Calculated properties

α-cristobalite SiO2(101) with 4.9 single silanols per nm², band of the bend of OH bonded to Si (mixed with the Si-O stretch of OH bonded to Si; motion of the slab's own bonds; the 3rd highest in wavenumber of 3 such; 2 modes per cell) at the reacting site before the step Hf-O-H* + ZrCl4 → Hf-O-ZrCl3* + HCl (earlier: HfCl4 binds at O-H and loses Cl as HCl, then H2O replaces the grafted group's Cl with OH, releasing HCl (three times)), 1.6 nm² cell / PBEsol (remark: not checked against measurements; rough, from few k-points) / in-plane infrared intensity Ix + Iy per cell: 150 km/mol